Calculated properties

| Compound | Case | Method | Remark | Result |
|---|---|---|---|---|
| amorphous SiO2 with 4.1 OH per nm² | reaction Ru(tmm)(CO)3 → Ru(tmm)(CO)2* + CO (Ru(tmm)(CO)3 = tricarbonyl(trimethylenemethane)ruthenium) at a full inhibitor layer of butyl(dimethylamino)dimethylsilane (bound by SiMe2(nBu)(NMe2) + H* → SiC6H15* + C2H7N; 2.1 per nm²), less one molecule per cell,, 1.45 nm² cell | r²SCAN+rVV10 | one patch of a glass that a learned potential made; the slab has a lower form | Bader charge of the reacting O atom at the transition state -1.47 e; Bader charge of the reacting Ru atom at the transition state 0.85 e; Bader charge of the reacting C atom at the transition state 1.09 e |
| a-Al2O3 (7.2 OH/nm²) | reaction O-H* + MoCl5 → O-MoCl4* + HCl at a full inhibitor layer of ethanethiol (bound by EtSH + OH* → C2H5S* + H2O; 4.5 per nm²), less one molecule per cell,, 1.11 nm² cell | r²SCAN+rVV10 | one patch of a glass that a learned potential made; the slab has a lower form | Bader charge of the reacting O atom at the transition state -1.28 e; Bader charge of the reacting H atom at the transition state 0.49 e; Bader charge of the reacting Mo atom at the transition state 2.18 e; Bader charge of the reacting Cl atom at the transition state -0.50 e |